First-principles data

When the (010) surface of TiCoNi2Si2 (Pmc21, #26) (13.7 Å film) is calculated with DFT-LDA, the average nearest-neighbour interatomic distance is 2.279 Å, the distance between the top and bottom atomic planes of the slab is 12.34 Å and the smallest interatomic separation is 2.138 Å.

We ran GGA-PBEsol on the (001) surface of C54 TiSi2 (4.2 Å film) and found that its average nearest-neighbour interatomic distance is 2.470 Å, its distance between the top and bottom atomic planes of the slab is 2.206 Å and its smallest interatomic separation is 2.441 Å.

We ran GGA-PBEsol on the (100) surface of HfZrO4 (Cmmm) (6.8 Å film) and found that its average nearest-neighbour interatomic distance is 1.989 Å, its distance between the top and bottom atomic planes of the slab is 6.340 Å and its smallest interatomic separation is 1.913 Å.

We ran GGA-PBE on the (100) surface of rutile VO2 (P42/mnm, #136) (11.5 Å film) and found that its average nearest-neighbour interatomic distance is 1.855 Å, its distance between the top and bottom atomic planes of the slab is 11.11 Å and its smallest interatomic separation is 1.746 Å.

When the (10-10) surface of NiFe (R-3m, #166) (3.6 Å film) is calculated with GGA-PBEsol, the average nearest-neighbour interatomic distance is 2.379 Å, the distance between the top and bottom atomic planes of the slab is 2.670 Å and the smallest interatomic separation is 2.369 Å.

When the (110) surface of rock-salt ScBi (Fm-3m) (8.4 Å film) is calculated with GGA-PBEsol, the average nearest-neighbour interatomic distance is 2.929 Å, the distance between the top and bottom atomic planes of the slab is 6.829 Å and the smallest interatomic separation is 2.859 Å.

When the (010) surface of TiIrSi2 (Pmc21) (4.7 Å film) is calculated with GGA-PBE, the average nearest-neighbour interatomic distance is 2.444 Å, the distance between the top and bottom atomic planes of the slab is 3.928 Å and the smallest interatomic separation is 2.362 Å.

We ran GGA-PBE on the (100) surface of PtNiSi2 (Pmn21, #31) (5.3 Å film) and found that its average nearest-neighbour interatomic distance is 2.309 Å, its distance between the top and bottom atomic planes of the slab is 3.390 Å and its smallest interatomic separation is 2.251 Å.

When the (001) surface of orthorhombic Ca2Sn (4.8 Å film) is calculated with GGA-PBE, the average nearest-neighbour interatomic distance is 3.120 Å, the distance between the top and bottom atomic planes of the slab is 4.673 Å and the smallest interatomic separation is 3.042 Å.

When the (11-20) surface of In4GaP3As2 (R3m, #160) (4.2 Å film) is calculated with GGA-PBEsol, the average nearest-neighbour interatomic distance is 2.463 Å, the distance between the top and bottom atomic planes of the slab is 2.891 Å and the smallest interatomic separation is 2.289 Å.

When the (100) surface of Cs3BrI2 (Cmmm, #65) (15.7 Å film) is calculated with GGA-PBEsol, the average nearest-neighbour interatomic distance is 3.761 Å, the distance between the top and bottom atomic planes of the slab is 12.71 Å and the smallest interatomic separation is 3.698 Å.

We ran GGA-PBEsol on the (110) surface of TiNbCN (P4/mmm) (8.7 Å film) and found that its average nearest-neighbour interatomic distance is 2.076 Å, its distance between the top and bottom atomic planes of the slab is 6.738 Å and its smallest interatomic separation is 1.981 Å.

We ran rev-vdW-DF2 on a nanosheet of MnTiI6 (R3, #146) (1 layer) and found that its average nearest-neighbour interatomic distance is 2.770 Å, its thickness between the outermost atoms is 3.216 Å and its unit-cell parameter a is 7.015 Å.

We ran DFT-LDA on the (110) surface of CsCl-type VMn (9.9 Å film) (remark: doubtful) and found that its average nearest-neighbour interatomic distance is 2.383 Å, its distance between the top and bottom atomic planes of the slab is 7.935 Å and its smallest interatomic separation is 2.313 Å.

When the (010) surface of PtPdSi2 (Pmc21, #26) (12.2 Å film) is calculated with GGA-PBE, the average nearest-neighbour interatomic distance is 2.417 Å, the distance between the top and bottom atomic planes of the slab is 10.93 Å and the smallest interatomic separation is 2.384 Å.

We ran DFT-LDA on the (010) surface of GaAl3As3Sb (Cm, #8) (4.1 Å film) and found that its average nearest-neighbour interatomic distance is 2.412 Å, its distance between the top and bottom atomic planes of the slab is 3.040 Å and its smallest interatomic separation is 2.383 Å.

We ran GGA-PBEsol on the (001) surface of Ru (Fm-3m) (13.2 Å film) and found that its average nearest-neighbour interatomic distance is 2.613 Å, its distance between the top and bottom atomic planes of the slab is 11.14 Å and its smallest interatomic separation is 2.583 Å.

We ran GGA-PBEsol on the (11-20) surface of GeSi2C2Sn (P3m1, #156) (7.0 Å film) and found that its average nearest-neighbour interatomic distance is 1.974 Å, its distance between the top and bottom atomic planes of the slab is 6.843 Å and its smallest interatomic separation is 1.789 Å.

When the (001) surface of Ta2VC3 (Immm, #71) (9.2 Å film) is calculated with GGA-PBEsol, the average nearest-neighbour interatomic distance is 2.108 Å, the distance between the top and bottom atomic planes of the slab is 7.630 Å and the smallest interatomic separation is 2.060 Å.

When the (010) surface of SnSiO4 (Cmmm) (9.8 Å film) is calculated with GGA-PBE, the average nearest-neighbour interatomic distance is 1.863 Å, the distance between the top and bottom atomic planes of the slab is 8.844 Å and the smallest interatomic separation is 1.737 Å.

We ran GGA-PBE on the (010) surface of CaSb2 (P21/m, #11) (8.6 Å film) and found that its average nearest-neighbour interatomic distance is 3.008 Å, its distance between the top and bottom atomic planes of the slab is 6.628 Å and its smallest interatomic separation is 2.851 Å.

When the (010) surface of Ta2O5 (Cmmm, #65) (6.6 Å film) is calculated with GGA-PBE, the average nearest-neighbour interatomic distance is 1.941 Å, the distance between the top and bottom atomic planes of the slab is 4.550 Å and the smallest interatomic separation is 1.893 Å.

We ran GGA-PBE on the (101) surface of BaMn2As2 (I4/mmm, #139) (3.7 Å film) (remark: not the ground state) and found that its average nearest-neighbour interatomic distance is 2.549 Å, its distance between the top and bottom atomic planes of the slab is 2.578 Å and its smallest interatomic separation is 2.375 Å.

We ran GGA-PBEsol on the (100) surface of NaFeAs (P4/nmm, #129) (3.9 Å film) (remark: doubtful) and found that its average nearest-neighbour interatomic distance is 2.418 Å, its distance between the top and bottom atomic planes of the slab is 2.616 Å and its smallest interatomic separation is 2.227 Å.